DFT results

We ran LDA on Bi<sub>2</sub>S<sub>2</sub>Sb<sub>2</sub>Se<sub>3</sub>Te (Cm, monoclinic) and found that its V/N is 26.7 Å³ per atom.